Calculated properties

Formula & Space group & Case & Method & Remark & Chromium-53 nuclear quadrupole coupling constant (NQCC) [MHz] \\
\hline
ordered Hf0.5Zr0.5O2 & Pc & Cr_Hf, polar orthorhombic phase, Hf and Zr in alternate (001) planes, charge 0, spin 1, about C1 symmetry, nucleus: Cr with 6 O at 1.79 to 2.15 Å, part of the defect and with the most spin & DD-PBE0 on HSE06 geometries & not checked against measurements & 25.2 \\